| crystal | case | theory | remark | free-surface segregation energy of a substitutional solute in aluminum, segregated to the Al fracture surface (negative if bound) [eV] |
|---|---|---|---|---|
| interfacial Zr in the Al(111)/Ti-TiN(111) coincidence interface (Ti-terminated TiN) | Γ = 1/0.90 atoms/nm², 13:12 interface supercell, twisted by 16.1°, TiN lattice strained -1.7% and -1.7% | r2SCAN | not checked against measurements; an idealized interface, with no sites tried inside the TiN; may depend on the cell's size; the fracture surfaces are metastable; the conductor would break within itself first | -0.57 |